Calculated properties

S_Cu at the metastable Σ5 (310)[001] STGB in θ-CuAl2, one segregated atom for every 0.91 nm² of boundary by r2SCAN (remark: not checked against measurements) => free-surface segregation energy from its most stable form, off the lattice sites beside an empty Cu site, in bulk CuAl2 (negative if bound) (solute left where the cleavage finds it) -2.14 eV